Calculated properties

Formula  Space group  Case  Method  Remark  ΔE relative to the P3̄m1 ordered structure (25% unlike pairs) [meV/atom]
NbSeS  #164  ordered, space group P3̄m1, 38% unlike pairs  LDA  doubtful: it includes the strain energy of another functional's geometry  -1.812
Zr-Pd-Au-Ga compound Zr₂PdAuGa₂  #156  ordered, space group P3m1, 50% unlike pairs  HSE06  doubtful: it includes the strain energy of another functional's geometry  6.848
SrCaO2  P-3m1  -  HSE06  -  0.510
RbAg2TlSe2  P-3m1  P-3m1 order with 62% unlike pairs  mBEEF  doubtful: it includes the strain energy of another functional's geometry  6.094
rubidium thallium silver telluride (RbTlAg₂Te₂)  #58  ordered, space group P2/m, 75% unlike pairs  PBEsol  doubtful: a label or description may not fit the structure that was computed  15.74